Q: What does hybrid DFT (HSE06) give for Hf4GaO8 (F-43m)?
A: The density of states within about 0.4 eV of the Fermi level is 0.205 states/eV per atom.

Q: What does DFT (PBEsol) give for AgCu₂In₄ (R3̄m)?
A: The lowest optical phonon at the zone centre (negative if imaginary) is 62.53 cm⁻¹.

Q: What does DFT (PBEsol) give for RbGaAsH (P63mc) (on the lattice of RbAlAsH)?
A: The computed smallest direct gap is 0.940 eV.

Q: What does DFT (r2SCAN) give for CuCoRhF6 (P312) (spins up-up-down)?
A: The net moment is 0.11 μB/atom.

Task: estimate the MACE-MPA-0 (machine-learned potential) result for MgSc2SiO6 (R-3).
Answer: lowest optical phonon at the zone centre (negative if imaginary) 222.4 cm⁻¹

Q: What does DFT (r2SCAN) give for Zn₅HgSiO₈ (Immm)?
A: The median energy of the optical transitions is 7.978 eV.

Q: What does MACE-MPA-0 (machine-learned potential) give for TiIrGe (Pnma)?
A: The energy of formation is -0.72 eV/atom.

Q: What does SevenNet-0 (machine-learned potential) give for Y₂ScFe₉ (R3̄m)?
A: The elastic constant C44 is 37.92 GPa, the Poisson's ratio (Hill average) is 0.307, the longitudinal speed of sound in a polycrystal is 4.728 km/s, the transverse speed of sound in a polycrystal is 2.497 km/s and the elastic Debye temperature is 338.7 K.

Task: estimate the MEAM (force field) result for A15 V₃Co (+3% uniaxial strain along [110]).
Answer: volume 13.1 Å³/atom

Task: estimate the EAM (force field) result for Cu₂Al₅ (R3̄m) (-0.8% biaxial strain in the (0001) plane).
Answer: volume 15.3 Å³/atom

Task: estimate the PBEsol+SOC result for Co₄CdIn₃ (P4/mmm).
Answer: computed band gap 0.00 eV

Q: What does DFT (PBEsol) give for PdAg6 (R-3m)?
A: The lattice constant a is 4.525 Å, the lattice constant c is 19.41 Å, the density is 10.91 g/cm³ and the mean distance to the nearest neighbour is 2.753 Å.

Task: estimate the DFT (r2SCAN) result for La₄SnPbO₁₀ (P2/m) (+3% uniaxial strain along [010]).
Answer: volume 14.0 Å³/atom

Q: What does LDA (VWN) give for MgMnRhPt (F4̄3m)?
A: The density of states within about 0.2 eV of the Fermi level is 0.503 states/eV per atom, the mean Fermi velocity is 3.140 10⁵ m/s, the spin polarisation near the Fermi level is 39.29 % and the largest spin moment on one atom is 3.563 μB.

Q: What does DD-RSH-CAM give for Rb₂GeSb₂ (Ibam)?
A: The computed smallest direct gap is 1.369 eV.

Task: estimate the rev-vdW-DF2 result for SnGeIn₂O₅ (P3m1).
Answer: computed band gap 0.18 eV

Task: estimate the PET-OMat-S (machine-learned potential) result for La2Cu3ZnSn4 (P-4m2) (+1.5% biaxial strain in the (001) plane).
Answer: energy relative to the unstrained cell 2.000 meV/atom and mean in-plane stress, positive in tension 0.978 GPa

Q: What does HISS give for Mn₂Ir₂Co₂GaSi (P4̄m2) (+1.5% biaxial strain in the (001) plane)?
A: The volume is 13.2 Å³/atom.

Task: estimate the DFT (PBEsol) result for HgSn4Se5 (R-3m).
Answer: computed band gap 0.00 eV

Q: What does DFT (PBEsol) give for YCuS2 (C2/m) (on the lattice of YCuSe2)?
A: The hole mass (harmonic mean over directions) is 0.598 m_e, the shear modulus (Hill average) is 30.90 GPa, the Young's modulus (Hill average) is 73.37 GPa, the Poisson's ratio (Hill average) is 0.187 and the longitudinal speed of sound in a polycrystal is 4.447 km/s.

Q: What does HISS+SOC give for CaCo₂Ga₂ (I4/mmm) (remark: doubtful: it relaxed to a cell whose proportions differ from the given one's by over 8%)?
A: The computed band gap is 0.00 eV.

Q: What does hybrid DFT (HSE06) give for Sr₃PbTi₂O₉ (P3̄m1) (on the lattice of Sr3PbSn2O9)?
A: The computed smallest direct gap is 3.372 eV and the median energy of the optical transitions is 7.438 eV.

Task: estimate the hybrid DFT (HSE06) result for Cs₂SnCl₅Br (I4mm).
Answer: mean electron mass 0.59 m_e

Q: What does DFT (PBEsol) give for FeRh₂Al (P4/mmm)?
A: The energy of formation is -0.54 eV/atom.